According to r2SCAN molecular dynamics, the recoil ejection of MoCl from the surface of MoS₂ monolayer with S partially exchanged for Cl (1.4 × 10¹⁴ cm⁻²) (one trajectory at a recoil energy of 15.32 eV, collective outward-normal kick to MoCl including bridging ligands, 5 Mo-S and 2 Cl-Mo surface bonds, Mo 1.77 Å below the highest atom, 1.40 nm² cell, 0 K) has a restoring force on MoCl at 12.62 fs of 10.29 eV/Å, a restoring force on MoCl at 24.62 fs of 6.72 eV/Å, a restoring force on MoCl at 42.08 fs of 1.53 eV/Å, a restoring force on MoCl at 60.36 fs of 0.65 eV/Å, a restoring force on MoCl at 78.56 fs of 1.45 eV/Å and a restoring force on MoCl at 96.86 fs of 1.71 eV/Å.